{"compound": "reaction ScCp2Cl(g) + 5/14 Si3H8(g) → ScSi(s) + 2 CpH(g) + 1/14 SiCl2(g) + 6/7 HCl(g)", "method": "CCSD(T) with measured sublimation enthalpies and rev-vdW-DF2's formation energy of the solid", "reaction enthalpy at 298 K [eV]": 2.55}
{"compound": "m-zirconium dioxide", "system": "O-site N neighboring Zr-site Ti, charge +2, spin 1/2, on the O site with 3 Zr at a mean 2.09 Å, about C1 symmetry, nucleus: Zr with 7 O at 2.07 to 2.28 Å, 3.12 Å from the atom with the most spin", "method": "PBEsol on HSE06 geometries", "remark": "hardly checked against measurements for such a metal; the isotropic part is numerically unsure by about 3 MHz; the isotropic part lacks core polarization", "isotropic ⁹¹Zr hyperfine coupling a [MHz]": -15.6}
{"compound": "α-cristobalite SiO2(101) slab bearing 4.9 single silanols (≡Si-OH) per square nanometer of surface", "system": "band of the bend of CH bonded to two C and Hf (mixed with the Si-O stretch of OH bonded to Si; the 5th highest in wavenumber of 6 such; 5 modes per cell) at the reacting site after the step O-H* + HfCp2Cl2 → O-Hf(C5H5)2Cl* + HCl, supercell cross-section 1.6 nm²", "method": "rev-vdW-DF2", "remark": "such values missed their lab check in r2SCAN+rVV10; the product may have lower forms", "harmonic wavenumber (intensity-weighted mean) [cm-1]": 905}
{"compound": "amorphous-phase Ta2O5", "system": "one triplet O2 molecule, at one cell's bottleneck, in a ring of 6 Ta and 6 O atoms, centred 1.8 Å from the nearest atom of the undisturbed glass, closest contact O to O 2.25 Å, at the transition state", "method": "r2SCAN+rVV10", "remark": "a learned potential made the glass; bonds of the glass change; the search can miss sites where the gas takes an electron or reacts; the barrier is only a lower bound for its path; one of the path's saddles is unconfirmed, so the barrier may be too low; a lower path may be missing", "Bader charge of the molecule [e]": -0.17, "share of the free molecule's spin that stays on it": 0.90, "bond length in the molecule [Å]": 1.245, "largest displacement of an atom of the glass [Å]": 0.97, "strain energy of the glass [eV]": 2.17}
{"compound": "F-43m phase of InP with Sb-for-P substitution at 6.25% of the P positions (doping level 1.2×10²¹ cm⁻³)", "system": "periodically arranged neutral impurities, cell dimensions from r2SCAN+rVV10 for the undoped crystal, no spin-orbit interaction", "method": "LAK on r2SCAN geometries", "remark": "not checked against measurements", "mean energy of the Sb p level in the valence band (above the valence band edge) [eV]": -0.79, "bottom of the Sb p level in the valence band (above the valence band edge) [eV]": -1.04, "top of the Sb p level in the valence band (above the valence band edge) [eV]": -0.37, "filling of the Sb p level in the valence band [%]": 100, "share on Sb of the Sb p level in the valence band [%]": 31}
{"compound": "pristine molybdenum (110) surface", "system": "one impact of a neutral 25 eV He atom, incident perpendicular to a 0 K slab, targeted 0.1 Å from the uppermost Mo atom, undeflected path passing 0.10 Å from a top Mo atom and 1.47 Å from one 2.1 Å below the top, at the instant of peak force on the projectile", "method": "PBEsol on r2SCAN geometries", "remark": "not checked against measurements; one trajectory, not a mean", "potential energy (relative to the slab at rest and the projectile far away) [eV]": 23.31}
{"compound": "conversion of [Ge(OH)5]⁻ by C2H6O2 into [Ge(C2H4O2)(OH)3]⁻ plus 2 H2O in aqueous solution", "system": "ligand, in any protonation state: ethylene glycol", "method": "ωB97M-V/C-PCM//B3LYP-D4 with no outer waters", "remark": "not checked against measurements, and ωB97M-V/SMD's mean absolute error on binding constants is 9.3 log units", "log10 of the equilibrium constant at 25 °C": 3.6}
{"compound": "a regular O atom (as a self-trapping site) near the interface of SiO2 on the polar faces of 4H-SiC", "system": "1.0 Å into the amorphous SiO2 from interface 1, the Si face, (0001), of 4H-SiC against SiO2, at a site bonded to 2 Si, Fermi level at the VBM of 4H-SiC", "method": "r²SCAN", "remark": "one site in one model; not checked against measurements", "formation energy from the neutral site as built (charge 0) [eV]": 0.00}
{"compound": "the reaction Ni(CH2CHCH2)(Cp)* → Ni(CH2CHCH)(Cp)* + H* on Ni/Si-terminated NiSi(111) precovered with 2.6 H per nm²", "system": "1.16 nm² cell", "method": "harmonic transition-state theory on rev-vdW-DF2", "remark": "this method missed its lab check on clean surfaces' barriers; the layer rearranges into a higher form than its reference, and a lower one may exist; the surface itself rearranges; may be too fast, as any rise to the separated fragments isn't counted", "log10 of the forward rate constant in s⁻¹ (200 °C)": 2.2, "log10 of the forward rate constant in s⁻¹ (300 °C)": 4.1, "log10 of the forward rate constant in s⁻¹ (400 °C)": 5.4}
{"compound": "titanium disilicide (TiSi2)", "space_group": "Cmcm, No. 63", "system": "C49 structure, axes a < c < b, uniaxial tension along [010], other stresses relaxed", "method": "r²SCAN", "volume change (at 15% tensile strain) [%]": 10.4, "volume change (at 17.5% tensile strain) [%]": 12.1, "volume change (at 20% tensile strain) [%]": 13.7, "volume change (at 22.5% tensile strain) [%]": 15.3, "volume change (at 23.8% tensile strain) [%]": 16.0, "volume change (at 25% tensile strain) [%]": 16.7}
{"compound": "AlH(CH3) adsorbed on Al-terminated RuAl(100) precovered with 1.9 chd per nm²", "system": "1.61 nm² cell, chd: 1,3-cyclohexadiene", "method": "r2SCAN+rVV10//rev-vdW-DF2", "remark": "the same calculation in rev-vdW-DF2 missed its lab check on clean surfaces; the clean surface's cell may differ in width", "change in adsorption energy from the clean surface (positive if weaker) [eV]": -0.10}
{"compound": "cyclo[C(CH2CH3)CH(O)CHCHCH]* + * → cyclo[C(CHCH3)CH(O)CHCHCH]* + H* over Rh(100)", "method": "optB88-vdW//rev-vdW-DF2", "remark": "the same calculation in rev-vdW-DF2 missed its lab check", "activation barrier from the adsorbed reactant [eV]": 0.52}